Simulation summary

PBE gives Eu2STe (space group P4/mmm) an a-axis length of 4.397 Å, a c-axis length of 6.232 Å, a calculated density of 6.389 g/cc and an average nearest-neighbour interatomic distance of 3.109 Å.
rev-vdW-DF2 predicts that Hf2Si3C4Ge (space group R3m) (+1.5% equibiaxial strain in (0001)) has an a-axis length of 3.240 Å, a c-axis length of 46.15 Å, a calculated density of 6.673 g/cc, an average nearest-neighbour interatomic distance of 2.015 Å, a minimum distance from Hf to its nearest neighbors of 2.070 Å and a distance from hafnium to the furthest atom in its first coordination sphere of 2.253 Å.
PBEsol predicts that CuPt-ordered GaAs0.5Sb0.5 (space group R3m) (+2.4% equibiaxial strain in (11-20)) has an a-axis length of 4.230 Å, a c-axis length of 20.93 Å, a calculated density of 5.263 g/cc, an average nearest-neighbour interatomic distance of 2.530 Å, a minimum distance from Sb to its nearest neighbors of 2.611 Å and a distance from antimony to the furthest atom in its first coordination sphere of 2.698 Å.
PBE predicts that CoMo3 (space group R-3m) (remark: not the ground state) has an a-axis length of 4.358 Å, a c-axis length of 10.73 Å, a calculated density of 9.784 g/cc and an average nearest-neighbour interatomic distance of 2.670 Å.